Computed values

Compound & Symmetry & Case & Theory & ¹⁷O isotropic hyperfine coupling constant [MHz] & Anisotropic part b of the ¹⁷O hyperfine interaction (A∥ = a_iso + 2b) [MHz] & ¹⁷O NQCC [MHz] & Voronoi atomic spin population ρ [electrons] \\
\hline
monoclinic HfO2 & P2_1/c & Sn_Hf–N_i complex, charge +2, spin 1/2, about C1 symmetry, nucleus: O with 1 N at 1.37 Å and 3 Hf at 2.24 to 2.41 Å, 1.37 Å from the atom with the most spin & PBEsol on HSE06 geometries & -6.10 & -20.7 & -11.1 & 0.116 \\